{"formula": "clean Si0.5Ge0.5(001) with the 2×1 reconstruction", "case": "band of the antisymmetric C-H stretch of CH3 bonded to Si (2 modes per cell) at the reacting site after the step SiH3CH3(g) → SiH2CH3* + H* (at the two atoms of one dimer (bare Si and bare Si)), 2.5 nm² per periodic cell", "xc": "r²SCAN+rVV10", "remark": "not checked against measurements; the product may have lower forms", "surface-normal component of the infrared intensity per cell [km/mol]": 3.4}
{"formula": "low-cristobalite SiO2(101) (single-silanol coverage: 4.9 nm⁻²)", "case": "band of the O-H stretch of OH bonded to Hf and Si (one mode per cell) at the reacting site before the step Hf-O-H* + ZnEt2 → Hf-O-ZnEt* + C2H6 (earlier: HfCl4 binds at O-H and loses Cl as HCl, then H2O replaces the grafted group's Cl with OH, releasing HCl (three times)), 1.6 nm² per periodic cell", "xc": "rev-vdW-DF2", "remark": "not checked against measurements", "surface-normal component of the infrared intensity per cell [km/mol]": 14}
{"formula": "pristine Ru(0001)", "case": "band of the antisymmetric C-H stretch of CH3 bonded to N (10 modes per cell) at the reacting site after the step Ti(NMe2)4 → Ti(NMe2)3* + NMe2*, 1.0 nm² per periodic cell", "xc": "r²SCAN+rVV10", "remark": "not checked against measurements; the product may have lower forms", "surface-normal component of the infrared intensity per cell [km/mol]": 94}
{"formula": "a-InGaZnO4 surface at a coverage of 6.9 OH/nm²", "case": "band of the scissor of CH2 bonded to C and Zn (one mode per cell) at the reacting site after the step O-H* + ZnEt2 → O-ZnEt* + C2H6, 1.2 nm² per periodic cell", "xc": "DFT (PBEsol)", "remark": "not checked against measurements; one small patch, and a learned potential made the glass; the product may have lower forms", "surface-normal component of the infrared intensity per cell [km/mol]": 0.7}